{"compound": "ordered Sn1.5Ge1.5N4", "space_group": "R3", "system": "C atom occupying a N lattice site (C_N) (next to 3 Ge), 1-in-16 replacement", "method": "PBE", "total magnetization of the cell [μB]": 1, "maximum site-projected spin moment [μB]": 0.236}
{"compound": "SnGe4Si7", "space_group": "P1", "system": "neutral Si interstitial, 24-atom cell, from the pure elements", "method": "PET-OMAD-S (machine-learned potential)", "defect formation energy [eV]": 3.07}
{"compound": "TaMo2ReS8", "space_group": "Pmm2", "system": "Br substituting for S (next to 1 Mo and 2 Ta), 1 in 16", "method": "r2SCAN+rVV10", "remark": "doubtful: it includes the strain energy of another functional's geometry", "substitution energy [eV]": 0.10}
{"compound": "CaCdGeP2", "space_group": "P6_3mc", "system": "Au atom occupying a Cd lattice site (Au_Cd), 1-in-6 replacement", "method": "PBEsol", "remark": "doubtful", "total magnetization of the cell [μB]": 0.391, "maximum site-projected spin moment [μB]": 0.025}
{"compound": "titanium phosphide (Ti2P)", "space_group": "P-62m", "system": "neutral Ti vacancy (V_Ti) (11-fold site), P-rich environment, 27 atoms per supercell", "method": "PET-MAD-S 1.6 (machine-learned potential)", "defect formation energy [eV]": 0.88}
{"compound": "theta-aluminum(III) oxide", "system": "(100) surface plane, thickness t = 11.5 Å", "expt.": "Al2O3 (phase not stated): mean surface energy = 0.905 J/m² (polycrystal)", "method": "MACE-MPA-0 (machine-learned potential)", "E_surf [J/m^2]": 0.63}
{"compound": "lanthanum mononitride", "space_group": "Fm-3m", "method": "optB88-vdW", "max. Γ phonon freq. (computed cell) [1/cm]": 320.1}
{"compound": "InGaBAs3", "space_group": "P3m1", "system": "(11-20) surface plane, thickness t = 5.9 Å", "method": "r²SCAN", "remark": "doubtful: it includes the strain energy of another functional's geometry", "E_surf [J/m^2]": 0.48}